Calculated properties

Compound; Space group; System; Functional; Remark; Result
TiV; #129; -; r²SCAN; -; "density of states within about 0.2 eV of the Fermi level 1.499 states/eV per atom; mean Fermi velocity 2.904 10⁵ m/s"
PdZn5; #65; -; N12; -; density of states within about 0.2 eV of the Fermi level 0.244 states/eV per atom
Mn2Bi3; R-3c; -; HSE12; -; "density of states within about 0.2 eV of the Fermi level 0.446 states/eV per atom; spin polarisation near the Fermi level -11.08 %; largest spin moment on one atom 4.320 μB"
MoPt4; #139; (1 1 0)-oriented surface, film 7.7 angstroms in thickness; v2-sregTM; -; density of states within about 0.2 eV of the Fermi level 1.067 states/eV per atom
MgCe2Cu2; P4/mbm; -; r2SCAN+SOC; -; "density of states within about 0.2 eV of the Fermi level 1.357 states/eV per atom; largest spin moment on one atom 0.854 μB; largest orbital moment on one atom, in size 0.219 μB"
LaPdAgSn2; P4/nmm; (100) surface, 4.6 Å film; r2SCAN+SOC; -; density of states within about 0.2 eV of the Fermi level 0.691 states/eV per atom
CePd2In; #194; (10-10)-oriented surface, film 4.0 angstroms in thickness; mBEEF; -; "density of states within about 0.2 eV of the Fermi level 0.944 states/eV per atom; spin polarisation near the Fermi level 32.95 %; largest spin moment on one atom 1.083 μB"
Mo2Cr; P-3m1; (0001) surface, 10.6 Å film; LDA; -; density of states within about 0.2 eV of the Fermi level 0.777 states/eV per atom
LaCr2P2; #139; (1 0 1)-oriented surface, film 10.7 angstroms in thickness; GGA-PBEsol; doubtful; "density of states within about 0.2 eV of the Fermi level 0.753 states/eV per atom; spin polarisation near the Fermi level 7.72 %; largest spin moment on one atom 2.496 μB"
Ga2Al3; R-3m; (10-11) surface, 5.0 Å film; MGGAC; doubtful; density of states within about 0.2 eV of the Fermi level 0.301 states/eV per atom
PdSe; #160; (11-20)-oriented surface, film 15.9 angstroms in thickness; GGA-PBEsol; -; density of states within about 0.2 eV of the Fermi level 0.405 states/eV per atom
IrPtGe2; P21/m; (010) surface, 5.5 Å film; r²SCAN; doubtful; density of states within about 0.2 eV of the Fermi level 0.468 states/eV per atom